Computed values

Compound; Case; Method; Remark; Initial-state O 1s binding-energy shift (relative to its element's mean in the defect-free film) [eV]; Initial-state O 1s binding-energy shift (relative to the same atom without the defect) [eV]
amorphous oxide with a metal composition of In:Ga:Zn = 1:3:2; "O atom (bonded to 1 In and 2 Ga; 3.04 Å from the defect) at an O vacancy holding one H (charge +1; as H on metal; the missing O was bonded to 2 In and 1 Ga; nearest metals In at 1.9 Å, In at 2.1 Å, Ga at 2.8 Å, Zn at 3.3 Å and Ga at 3.4 Å)"; r²SCAN; "not checked against measurements; a learned potential made the glass; without the cell's charged background, about 0.2 eV higher per unit of positive charge; with the core hole its sign may differ"; 0.09; 0.05
amorphous oxide with a metal composition of In:Ga:Zn = 5:1:6; "O atom (bonded to 3 In; 3.65 Å from the defect) at interstitial H (charge +1; as a hydroxyl; nearest metals In at 2.6 Å, Zn at 2.7 Å, In at 2.8 Å, In at 2.8 Å and Ga at 2.9 Å)"; r²SCAN; "not checked against measurements; a learned potential made the glass; without the cell's charged background, about 0.2 eV higher per unit of positive charge; with the core hole its sign may differ"; -0.09; 0.02
a-InGaZnO₄; "O atom (bonded to 1 In, 1 Ga and 1 Zn; to 1 In, 1 Ga and 2 Zn without the defect; 3.39 Å from the defect) at an O vacancy (charge +2; the missing O was bonded to 4 Zn; nearest metals Zn at 2.3 Å, Zn at 2.4 Å, Zn at 2.4 Å, Zn at 3.3 Å and Zn at 3.4 Å)"; r²SCAN; "not checked against measurements; a learned potential made the glass; without the cell's charged background, about 0.2 eV higher per unit of positive charge; with the core hole its sign may differ"; -0.31; -0.24
amorphous oxide with a metal composition of In:Ga:Zn = 2:1:2; "O atom (bonded to 2 In and 2 Zn; 2.22 Å from the defect) at an O vacancy (charge +2; the missing O was bonded to 3 In and 1 Zn; nearest metals Zn at 2.0 Å, In at 2.2 Å, In at 2.6 Å, Zn at 2.8 Å and In at 3.2 Å)"; r²SCAN; "not checked against measurements; a learned potential made the glass; without the cell's charged background, about 0.2 eV higher per unit of positive charge; with the core hole its sign may differ"; 0.00; 0.09
amorphous In-Ga-O with In:Ga = 2:1; "O atom (bonded to 2 In and 1 Ga; 2.57 Å from the defect) at interstitial H (charge -1; as H on metal; nearest metals In at 1.9 Å, In at 1.9 Å, Ga at 2.6 Å, In at 3.2 Å and Ga at 3.3 Å)"; r²SCAN; "not checked against measurements; a learned potential made the glass; usually not the lowest form at this charge; includes a lasting rearrangement of the glass; without the cell's charged background, about 0.2 eV higher per unit of positive charge; with the core hole its sign may differ"; -0.87; -0.16
amorphous oxide with a metal composition of In:Ga:Zn = 10:1:1; "O atom (neighbours In at 2.05 Å (which has 4 O), Zn at 2.08 Å (5 O), In at 2.20 Å (6 O), In at 2.26 Å (6 O); 1.77 Å from the defect) at an O vacancy (charge +2; the missing O was bonded to 4 In; nearest metals In at 2.0 Å, In at 2.2 Å, In at 2.3 Å, In at 2.3 Å and Ga at 3.4 Å)"; r²SCAN; "not checked against measurements; a learned potential made the glass; without the cell's charged background, about 0.2 eV higher per unit of positive charge; with the core hole its sign may differ"; 0.30; 0.75
amorphous In-Zn-O with In:Zn = 5:1; "O atom (neighbours In at 2.09 Å (which has 5 O), In at 2.12 Å (5 O), In at 2.24 Å (6 O), In at 2.50 Å (5 O); 2.54 Å from the defect) at interstitial H (charge -1; as H on metal; nearest metals In at 1.8 Å, In at 2.2 Å, In at 2.8 Å, In at 3.0 Å and In at 3.3 Å)"; r²SCAN; "not checked against measurements; a learned potential made the glass; the structure isn't a minimum in HSE06; usually not the lowest form at this charge; without the cell's charged background, about 0.2 eV higher per unit of positive charge; with the core hole its sign may differ"; -0.15; -0.46
amorphous In-Zn-O with In:Zn = 1:5; "O atom (bonded to 1 In and 3 Zn; to 1 In and 2 Zn without the defect; 3.02 Å from the defect) at interstitial H (charge -1; as a hydroxyl; nearest metals Zn at 2.5 Å, Zn at 2.6 Å, Zn at 2.6 Å, Zn at 2.7 Å and In at 2.7 Å)"; r²SCAN; "not checked against measurements; a learned potential made the glass; it may ionize in a larger cell; metals trap two of the electrons, and in HSE06 such forms are almost never as stable as charge +1; includes a lasting rearrangement of the glass; without the cell's charged background, about 0.2 eV higher per unit of positive charge; with the core hole its sign may differ"; -0.30; 0.11
amorphous oxide with a metal composition of In:Ga:Zn = 3:2:1; "O atom (bonded to 3 In and 1 Ga; 3.81 Å from the defect) at an O vacancy holding one H (charge +1; as H on metal; the missing O was bonded to 3 In; nearest metals In at 2.0 Å, In at 2.5 Å, In at 3.2 Å, In at 3.3 Å and Ga at 3.5 Å)"; r²SCAN; "not checked against measurements; a learned potential made the glass; without the cell's charged background, about 0.2 eV higher per unit of positive charge; with the core hole its sign may differ"; 0.10; 0.09
amorphous Ga2O3; "O atom (bonded to 3 Ga; 3.76 Å from the defect) (the lower in shift of 2 such) at interstitial H (charge -1; as a hydroxyl; nearest metals Ga at 2.3 Å, Ga at 2.3 Å, Ga at 2.4 Å, Ga at 2.5 Å and Ga at 2.9 Å)"; r²SCAN; "not checked against measurements; a learned potential made the glass; metals trap two of the electrons; includes a lasting rearrangement of the glass; without the cell's charged background, about 0.2 eV higher per unit of positive charge; with the core hole its sign may differ"; 0.07; -0.04
amorphous In-Zn-O with In:Zn = 1:3; "O atom (bonded to 4 Zn; 2.14 Å from the defect) at interstitial H (charge -1; as H on metal; nearest metals Zn at 1.5 Å, Zn at 1.8 Å, Zn at 2.1 Å, Zn at 2.7 Å and Zn at 3.1 Å)"; r²SCAN; "not checked against measurements; a learned potential made the glass; usually not the lowest form at this charge; without the cell's charged background, about 0.2 eV higher per unit of positive charge; with the core hole its sign may differ"; 0.18; -0.42
amorphous In-Zn-O with In:Zn = 1:2; "O atom (neighbours Zn at 1.89 Å (which has 3 O), Zn at 2.07 Å (4 O), In at 2.29 Å (6 O), In at 2.32 Å (5 O); 2.3 Å from the defect) at an O vacancy (charge 0; the missing O was bonded to 5 Zn; nearest metals Zn at 1.7 Å, Zn at 1.8 Å, Zn at 2.0 Å, Zn at 2.1 Å and Zn at 2.5 Å)"; r²SCAN; "not checked against measurements; a learned potential made the glass; it may ionize in a larger cell; with the core hole its sign may differ"; 0.26; 0.38
amorphous In-Ga-O with In:Ga = 1:5; "O atom (bonded to 3 Ga; 2.68 Å from the defect) at an O vacancy (charge +2; the missing O was bonded to 3 Ga; nearest metals Ga at 1.8 Å, Ga at 1.9 Å, Ga at 3.3 Å, Ga at 3.5 Å and Ga at 3.6 Å)"; r²SCAN; "not checked against measurements; a learned potential made the glass; includes a lasting rearrangement of the glass; without the cell's charged background, about 0.2 eV higher per unit of positive charge; with the core hole its sign may differ"; 0.48; -0.03
amorphous oxide with a metal composition of In:Ga:Zn = 3:1:1; "O atom (bonded to 2 In, 1 Ga and 1 Zn; 2.79 Å from the defect) at an O vacancy with one H 3.6 Å away (charge -1; as H on metal; the missing O was bonded to 2 In and 1 Zn; the metals nearest to the vacant site are In at 1.6 Å, In at 2.1 Å, In at 2.2 Å, Zn at 2.6 Å and Zn at 3.1 Å)"; r²SCAN; "not checked against measurements; a learned potential made the glass; it may ionize in a larger cell; metals trap two of the electrons, and in HSE06 such forms are almost never as stable as charge +1; without the cell's charged background, about 0.2 eV higher per unit of positive charge; with the core hole its sign may differ"; -0.07; 0.05
amorphous In-Ga-O with In:Ga = 1:1; "O atom (bonded to 2 In and 1 Ga; 3.52 Å from the defect) at an O vacancy (charge +2; the missing O was bonded to 2 In and 1 Ga; nearest metals In at 2.3 Å, In at 2.4 Å, Ga at 3.3 Å, In at 3.4 Å and In at 3.6 Å)"; r²SCAN; "not checked against measurements; a learned potential made the glass; without the cell's charged background, about 0.2 eV higher per unit of positive charge; with the core hole its sign may differ"; -0.62; -0.34
amorphous In-Ga-O with In:Ga = 1:2; "O atom (bonded to 1 In and 3 Ga; 3.80 Å from the defect) at an O vacancy holding two H (charge 0; as two H on metals; the missing O was bonded to 2 Ga; nearest metals Ga at 1.7 Å, Ga at 1.9 Å, Ga at 2.6 Å, In at 3.4 Å and In at 3.5 Å)"; r²SCAN; "not checked against measurements; a learned potential made the glass; includes a lasting rearrangement of the glass; with the core hole its sign may differ"; 0.19; 0.02
amorphous oxide with a metal composition of In:Ga:Zn = 2:3:1; "O atom (bonded to 1 In and 1 Ga; 3.86 Å from the defect) at interstitial H (charge +1; as a hydroxyl; nearest metals Ga at 2.6 Å, In at 2.7 Å, In at 2.7 Å, Zn at 3.2 Å and Ga at 3.2 Å)"; r²SCAN; "not checked against measurements; a learned potential made the glass; includes a lasting rearrangement of the glass; without the cell's charged background, about 0.2 eV higher per unit of positive charge; with the core hole its sign may differ"; -1.01; -0.01
amorphous In-Ga-Zn oxide (In:Ga:Zn = 1:1:4); "O atom (bonded to 1 Ga and 2 Zn; 2.86 Å from the defect) at an O vacancy holding two H (charge 0; as two H on metals; the missing O was bonded to 1 In, 1 Ga and 2 Zn; nearest metals Ga at 1.8 Å, Zn at 2.1 Å, In at 2.4 Å, Zn at 2.6 Å and Ga at 3.3 Å)"; r²SCAN; "not checked against measurements; a learned potential made the glass; with the core hole its sign may differ"; 0.04; -0.01
amorphous Ga-Zn oxide (Ga:Zn = 5:1); "O atom (bonded to 3 Ga; 3.19 Å from the defect) at an O vacancy (charge +2; the missing O was bonded to 3 Ga; nearest metals Ga at 1.9 Å, Ga at 2.6 Å, Ga at 2.8 Å, Ga at 3.0 Å and Ga at 3.0 Å)"; r²SCAN; "not checked against measurements; a learned potential made the glass; includes a lasting rearrangement of the glass; without the cell's charged background, about 0.2 eV higher per unit of positive charge; with the core hole its sign may differ"; 0.36; 0.07
amorphous In-Zn oxide (In:Zn = 2:1); "O atom (bonded to 3 In and 1 Zn; 2.68 Å from the defect) at interstitial H (charge +1; as a hydroxyl; nearest metals In at 2.6 Å, In at 2.7 Å, In at 3.0 Å, In at 3.1 Å and In at 3.1 Å)"; r²SCAN; "not checked against measurements; a learned potential made the glass; includes a lasting rearrangement of the glass; without the cell's charged background, about 0.2 eV higher per unit of positive charge; with the core hole its sign may differ"; 0.27; -0.49
amorphous oxide with a metal composition of In:Ga:Zn = 2:1:3; "O atom (bonded to 1 In and 3 Zn; 3.39 Å from the defect) at an O vacancy (charge +2; the missing O was bonded to 2 In and 2 Zn; nearest metals In at 2.4 Å, In at 2.4 Å, Zn at 2.6 Å, Zn at 3.4 Å and Zn at 3.5 Å)"; r²SCAN; "not checked against measurements; a learned potential made the glass; without the cell's charged background, about 0.2 eV higher per unit of positive charge; with the core hole its sign may differ"; 0.40; 0.25
amorphous oxide with a metal composition of In:Ga:Zn = 3:1:2; "O atom (bonded to 4 In; 2.32 Å from the defect) at an O vacancy with one H 3.6 Å away (charge -1; as H on metal; the missing O was bonded to 3 In and 1 Ga; the metals nearest to the vacant site are Zn at 1.5 Å, Ga at 1.6 Å, In at 2.5 Å, Zn at 2.8 Å and Zn at 3.5 Å)"; r²SCAN; "not checked against measurements; a learned potential made the glass; it may ionize in a larger cell; metals trap two of the electrons, and in HSE06 such forms are almost never as stable as charge +1; without the cell's charged background, about 0.2 eV higher per unit of positive charge; with the core hole its sign may differ"; -0.39; -0.35
amorphous Ga-Zn-O with Ga:Zn = 1:1; "O atom (bonded to 2 Ga and 1 Zn; 2.67 Å from the defect) at an O vacancy (charge +2; the missing O was bonded to 1 Ga and 2 Zn; nearest metals Ga at 2.3 Å, Zn at 2.4 Å, Zn at 2.9 Å, Ga at 2.9 Å and Ga at 3.1 Å)"; r²SCAN; "not checked against measurements; a learned potential made the glass; without the cell's charged background, about 0.2 eV higher per unit of positive charge; with the core hole its sign may differ"; 0.51; 0.59
amorphous In-Ga-Zn oxide (In:Ga:Zn = 1:4:1); "O atom (bonded to 1 In and 2 Ga; 3.48 Å from the defect) at an O vacancy (charge 0; the missing O was bonded to 1 In, 1 Ga and 2 Zn; nearest metals Zn at 1.7 Å, In at 1.7 Å, Zn at 1.8 Å, Ga at 2.4 Å and Ga at 3.6 Å)"; r²SCAN; "not checked against measurements; a learned potential made the glass; with the core hole its sign may differ"; 0.52; -0.06